Computed values

rev-vdW-DF2 gives a two-dimensional structure of rhombohedral ReAg2Cl6 in R-3 (1 monolayer) an energy of cleavage of 0.26 J m⁻².
PBE+D3(BJ) gives a sheet of WSTe in P-3m1 (5 layers) an energy of cleavage of 0.64 J m⁻².
PET-OMAD-S+D3(BJ) (machine-learned potential) predicts that a two-dimensional structure of rhombohedral ordered InTe0.5Se0.5 in R3m (1 monolayer) has an energy of cleavage of 0.50 J m⁻².
LDA predicts that a sheet of C in R-3m (2 layers) has an energy of cleavage of 0.15 J m⁻².
PET-OMat-S+D3(BJ) (machine-learned potential) predicts that a two-dimensional structure of orthorhombic GeAsSe in Pnna (1 monolayer) has an energy of cleavage of 0.32 J m⁻².
LDA gives a sheet of Bi2Te2Se in R-3m (1 layer) an energy of cleavage of 0.29 J m⁻².
PBE+D3(BJ) predicts that a sheet of In2SeS in P63mc (1 layer) has an energy of cleavage of 0.30 J m⁻².
rev-vdW-DF2 gives a two-dimensional structure of rhombohedral PbSiAsSb in R3m (number of layers: 2) an energy of cleavage of 0.22 J m⁻².
optB88-vdW gives a two-dimensional structure of monoclinic W2ReS6 in Cm (1 monolayer) an energy of cleavage of 0.52 J m⁻².
PET-MAD-S 1.6+D3(BJ) (machine-learned potential) predicts that a two-dimensional structure of trigonal SnSSe in P3m1 (number of layers: 5) has an energy of cleavage of 0.32 J m⁻².
PET-OMat-S+D3(BJ) (machine-learned potential) predicts that a two-dimensional structure of orthorhombic Sb2Se3 in Pnma (1 monolayer) has an energy of cleavage of 0.53 J m⁻².
PBE+D3(BJ) predicts that a sheet of Hf2Zr2Se5Te3 in Pm (2 layers) has an energy of cleavage of 0.47 J m⁻².
PBE+D3(BJ) predicts that a two-dimensional structure of orthorhombic ordered W0.5Mo0.5Te2 in Pmn21 (1 monolayer) has an energy of cleavage of 0.58 J m⁻².
MACE-MPA-0+D3(BJ) (machine-learned potential) gives a two-dimensional structure of orthorhombic Sb2S3 in Pnma (1 monolayer) an energy of cleavage of 0.55 J m⁻².
PBE+D3(BJ) gives a two-dimensional structure of monoclinic PdTa2S3Se3 in Cm (number of layers: 2) an energy of cleavage of 0.54 J m⁻².
rev-vdW-DF2 predicts that a sheet of Pb3SnO4 in Pmm2 (1 layer) has an energy of cleavage of 0.34 J m⁻².
PET-MAD-S 1.6+D3(BJ) (machine-learned potential) gives a two-dimensional structure of tetragonal BiOI (1 monolayer) an energy of cleavage of 0.27 J m⁻².
rev-vdW-DF2 gives a two-dimensional structure of orthorhombic ordered GeS0.5Se0.5 in Pmc21 (number of layers: 2) an energy of cleavage of 0.50 J m⁻².
r2SCAN+D3(BJ) predicts that a two-dimensional structure of trigonal Mg3ICl5 in P31m (1 monolayer) has an energy of cleavage of 0.16 J m⁻².
PET-OMat-S+D3(BJ) (machine-learned potential) predicts that a two-dimensional structure of trigonal WSSe in P-3m1 (1 monolayer) has an energy of cleavage of 0.55 J m⁻².
PBE+D3(BJ) predicts that a sheet of rhombohedral Bi2Se3 in R-3m (2 layers) has an energy of cleavage of 0.41 J m⁻².
rev-vdW-DF2 gives a sheet of CdI2-type GeI2 in P-3m1 (1 layer) an energy of cleavage of 0.23 J m⁻².
r2SCAN+D3(BJ) predicts that a two-dimensional structure of monoclinic NbSnS4 in P2/m (1 monolayer) has an energy of cleavage of 0.35 J m⁻².
PET-OMat-S+D3(BJ) (machine-learned potential) predicts that a two-dimensional structure of monoclinic ordered WS1.5Se0.5 in Cm (number of layers: 2) has an energy of cleavage of 0.54 J m⁻².